Computed values

Ba2NbZrO6 (space group P4/mmm) was studied in r²SCAN, where its bulk modulus B_0 equals 173 GPa. In3Al4P4As3 (space group R3m) was studied in MACE-MPA-0 (machine-learned potential), where its bulk modulus B_0 equals 75 GPa. Within PET-OMAD-S (machine-learned potential), BiIn (space group P4/mmm) is found to have a bulk modulus B_0 of 47 GPa. wurtzite AlN (space group P63mc) was studied in DFT-LDA, where its bulk modulus B_0 equals 211 GPa. Experiment gives it a bulk modulus of 210 GPa (wurtzite, derived from measured elastic constants). fcc palladium was studied in optB88-vdW, where its bulk modulus B_0 equals 174 GPa. When it is measured, the bulk modulus is 180 GPa (fcc). NbMo (space group Pm-3m) was studied in GGA-PBE, where its bulk modulus B_0 equals 216 GPa. Within RPBE, Li2PbNAs (space group P4/mmm) is found to have a bulk modulus B_0 of 53 GPa. SnGe11 (space group P3m1) was studied in PET-OMAD-S (machine-learned potential), where its bulk modulus B_0 equals 58 GPa. Within GGA-PBEsol, beryllium selenate (space group I-4) is found to have a bulk modulus B_0 of 30 GPa. Within PET-OMat-S (machine-learned potential), Zr5C2N3 (space group R-3m) is found to have a bulk modulus B_0 of 229 GPa. lead hafnate (space group Pm-3m) (using the PbTiO3 cell parameters) was studied in PET-OMat-S (machine-learned potential), where its bulk modulus B_0 equals 285 GPa. In the lab, unstrained PbHfO3 (orthorhombic perovskite, Pbam) shows a bulk modulus of 142 GPa. Sc2In2AlN5 (space group R3m) was studied in PET-OMat-S (machine-learned potential), where its bulk modulus B_0 equals 187 GPa. Mg6SSe5 (space group P3m1) was studied in PET-MAD-S 1.6 (machine-learned potential), where its bulk modulus B_0 equals 49 GPa. Within MACE-MPA-0 (machine-learned potential), Fe3Cu5 (space group Pmm2) is found to have a bulk modulus B_0 of 135 GPa. MgCdHg3Se5 (space group Imm2) was studied in GGA-PBEsol, where its bulk modulus B_0 equals 50 GPa. Within MACE-MPA-0 (machine-learned potential), WNbSi2 (space group Pmc2_1) is found to have a bulk modulus B_0 of 207 GPa. ZrCd3 (space group Pm-3m) was studied in GGA-PBEsol, where its bulk modulus B_0 equals 91 GPa. WRu11 (space group R32) was studied in GFN1-xTB (tight binding), where its bulk modulus B_0 equals 220 GPa. Al2TeSe (space group R3m) was studied in PBE+D3(BJ), where its bulk modulus B_0 equals 28 GPa. GaVO4 (space group Cmmm) was studied in CHGNet 0.3.0 (machine-learned potential), where its bulk modulus B_0 equals 155 GPa. STO (space group Pm-3m) (using the SrZrO3 cell parameters) was studied in GGA-PBE, where its bulk modulus B_0 equals 71 GPa. Experiment gives unstrained SrTiO3 (perovskite, cubic, Pm-3m) a bulk modulus of 174.1 GPa (298 K, adiabatic, from single-crystal elastic constants, ultrasonic pulse). LaOs3Pb2 (space group P6/mmm) was studied in PET-OMat-S (machine-learned potential), where its bulk modulus B_0 equals 139 GPa. CoGe (space group P63/mmc) was studied in GGA-PBEsol, where its bulk modulus B_0 equals 176 GPa. Within MACE-MPA-0 (machine-learned potential), Li2Sr2Mg2O5 (space group P-3m1) is found to have a bulk modulus B_0 of 100 GPa.